{"compound": "Sr5BiNi2O10", "space_group": "I4/mmm", "method": "r²SCAN+U", "net spin moment [Bohr magnetons per atom]": 0.06}